Simulation summary

- hcp silver in #194, +0.75% biaxial strain parallel to (0001): SCC-DFTB (tight binding) (remark: without LO-TO splitting) highest-frequency Γ mode without LO–TO splitting 105 1/cm
- Sb2Se2Te in #166: PBE+D4 (remark: without LO-TO splitting) highest-frequency Γ mode without LO–TO splitting 193 1/cm
- Al2Ga2PSb3 in #6, +2.25% biaxial strain parallel to (001): MACE-MPA-0+D3(BJ) (machine-learned potential) (remark: without LO-TO splitting) highest-frequency Γ mode without LO–TO splitting 388 1/cm
- PZT 50/50 (Pb2ZrTiO6) in #107: GGA-PBE (remark: without LO-TO splitting) highest-frequency Γ mode without LO–TO splitting 774 1/cm
- SnAuAg2 in #25: SevenNet-0 (machine-learned potential) (remark: without LO-TO splitting) highest-frequency Γ mode without LO–TO splitting 132 1/cm
- ordered Ta0.4Nb0.6P in #38: PET-OMAD-S (machine-learned potential) (remark: without LO-TO splitting) highest-frequency Γ mode without LO–TO splitting 378 1/cm
- delta′-niobium nitride in #194, +0.5% biaxial strain parallel to (0001): GGA-PBE (remark: without LO-TO splitting) highest-frequency Γ mode without LO–TO splitting 634 1/cm
- ordered Sn0.375Si0.625 in #160: GFN1-xTB (tight binding) (remark: without LO-TO splitting) highest-frequency Γ mode without LO–TO splitting 492 1/cm
- AlGaAsSb in #160: PET-MAD-S 1.6+D3(BJ) (machine-learned potential) (remark: without LO-TO splitting) highest-frequency Γ mode without LO–TO splitting 334 1/cm
- NiIrRu2 in #156: PET-OMat-S (machine-learned potential) (remark: without LO-TO splitting) highest-frequency Γ mode without LO–TO splitting 268 1/cm
- Zn6SeS2Te3 in #157: PET-OMat-S (machine-learned potential) (remark: without LO-TO splitting) highest-frequency Γ mode without LO–TO splitting 279 1/cm
- Ti2VCN2 in P-3m1: SevenNet-0 (machine-learned potential) (remark: without LO-TO splitting) highest-frequency Γ mode without LO–TO splitting 533 1/cm
- marcasite iron ditelluride in #58: PET-OMat-S (machine-learned potential) (remark: without LO-TO splitting) highest-frequency Γ mode without LO–TO splitting 257 1/cm
- SnPbSSe in #25, -0.75% biaxial strain parallel to (001): PET-OMat-S (machine-learned potential) (remark: without LO-TO splitting) highest-frequency Γ mode without LO–TO splitting 161 1/cm
- ordered Ga0.8Al0.2Sb in #82: PET-OMat-S (machine-learned potential) (remark: without LO-TO splitting) highest-frequency Γ mode without LO–TO splitting 294 1/cm
- rock-salt TiN in Fm-3m, +0.75% biaxial strain in the (001) plane: PET-OMat-S (machine-learned potential) (remark: without LO-TO splitting) highest-frequency Γ mode without LO–TO splitting 496 1/cm